Simulation summary

[optB88-vdW] PdCu2Sn2 (space group P-6m2), (11-20) surface, 8.8 Å film (remark: doubtful): density of states within about 0.2 eV of the Fermi level = 0.491 states/eV per atom
[LDA] orthorhombic Ti3MoCo2Si3 (space group #38), (010) facet, film 21.5 angstroms in thickness: density of states within about 0.2 eV of the Fermi level = 0.709 states/eV per atom
[PBEsol] Mg3Ir2Cu (space group Cmmm), (100) surface, 4.3 Å film: density of states within about 0.2 eV of the Fermi level = 0.570 states/eV per atom
[r²SCAN] tetragonal IrCu (space group #129): density of states within about 0.2 eV of the Fermi level = 0.642 states/eV per atom, mean Fermi velocity = 3.671 10⁵ m/s